Computed values

Q: What does r2SCAN with the gap of HSE06, with independent particles give for AlGaN2 (space group Pna2_1)?
A: The film k at 193 nm is 0.27 and the Re(ñ) of the film at 193 nm is 2.67.

Task: estimate the r2SCAN, with independent particles result for InBe2Ir5Hf2 (space group P4/mbm).
Answer: film k at 193 nm 2.37, Re(ñ) of the film at 193 nm 1.87 and thickness giving an optical density (OD) of 3 at a wavelength of 193 nm 45 nm

Task: estimate the r2SCAN with the gap of HSE06, with independent particles result for RePb2NaO6 (space group Pa-3).
Answer: film k at 193 nm 1.05 and Re(ñ) of the film at 193 nm 1.84

Q: What does r2SCAN with the gap of HSE06, with independent particles give for Pd3Ca6SrO12 (space group P2/c)?
A: The film k at 193 nm is 1.06 and the Re(ñ) of the film at 193 nm is 2.31.

Task: estimate the r2SCAN+rVV10 with the gap of HSE06, with independent particles result for La4O4TeSe (space group Cmmm).
Answer: film k at 193 nm 1.17 and Re(ñ) of the film at 193 nm 2.34

Task: estimate the r2SCAN with the gap of HSE06, with independent particles result for MgPdO3 (space group R-3).
Answer: film k at 193 nm 2.35 and Re(ñ) of the film at 193 nm 1.42

Task: estimate the r2SCAN with the gap of HSE06, with independent particles result for ZnSrOSe (space group Cmcm).
Answer: film k at 193 nm 1.46 and Re(ñ) of the film at 193 nm 2.38

Q: What does r2SCAN with the gap of HSE06, with independent particles give for WMgPb2O6 (space group Pa-3)?
A: The film k at 193 nm is 1.60 and the Re(ñ) of the film at 193 nm is 2.26.

Task: estimate the r2SCAN, with independent particles result for Pt6MgLi (space group Fm-3m).
Answer: film k at 193 nm 1.69 and Re(ñ) of the film at 193 nm 1.39

Task: estimate the r2SCAN with the gap of HSE06, with independent particles result for Pd8O4BrCl7 (space group Pmm2).
Answer: film k at 193 nm 1.16 and Re(ñ) of the film at 193 nm 2.20

Q: What does r2SCAN+U with the gap of HSE06, with independent particles give for CuCrO4 (space group Cmcm)?
A: The film k at 193 nm is 1.37 and the Re(ñ) of the film at 193 nm is 2.18.

Task: estimate the r2SCAN with the gap of HSE06, with independent particles result for SiSeS (space group C2/m).
Answer: film k at 193 nm 1.06 and Re(ñ) of the film at 193 nm 2.74